DFT results

Crystal  System  Method  Remark  Al 2p3/2 relative binding energy (substrate line set to zero) [eV]  Al 2p3/2 XPS shift due to initial-state effects, measured from the substrate's own peak [eV]  ΔBE_final(Al 2p3/2) vs. substrate peak [eV]
clean amorphous Al2O3 surface  Al atom (in C2H6Al; bonded to 2 C, and to 2 O of the surface) of reacted AlMe3 (split into C2H6Al (on Al and O) and CH3 (on Al)), θ = 0.90 nm⁻²  r2SCAN ΔSCF on r2SCAN+rVV10 geometries  its lab check passed, but had no case like this; one small patch, and a learned potential made the glass; other products may be lower  0.03  -0.04  0.07